Simulation summary

hexagonal La2O3 (P-3m1), Co_La, charge 0, spin 2, about Cs symmetry, nucleus: La with 7 O at 2.36 to 2.73 Å, 3.9 Å from the atom with the most spin, mean of 2 alike by HSE (remark: hardly checked against measurements for such a metal; the isotropic part lacks core polarization) → isotropic hyperfine constant a_iso of ¹³⁹La 3.52 MHz, ¹³⁹La dipolar hyperfine term A_dip (A∥ = A_iso + 2A_dip) 0.80 MHz